First-principles data

At the rev-vdW-DF2 level, the band of the rock of NH2 bonded to Si (3 modes per cell) at the reacting site before the step N-H* + SiMe3(NMe2) → N-SiMe3* + HNMe2 on Si(100)-(2×1) surface made up of H–Si–Si–NH<sub>2</sub> dimers with all NH<sub>2</sub> groups on one side of the row (simulation cell of 1.2 nm²) shows a harmonic wavenumber (intensity-weighted mean) of 838 cm-1.
According to r²SCAN+rVV10, a loss peak (mostly the O-H stretch of OH bonded to Si) in the infrared difference spectrum (after less before, reacting groups only, field normal to the surface, 20 cm-1 line width) of the step O-H* + Si(nPr)Cl3 → O-SiCl3* + C3H8 on alpha-cristobalite SiO<sub>2</sub> (101) surface carrying 4.9 × 10¹⁴ single silanols/cm² (simulation cell of 1.6 nm²) (remark: such values missed their lab check in r2SCAN+rVV10; the product may have lower forms) has a harmonic wavenumber of 3777 cm-1.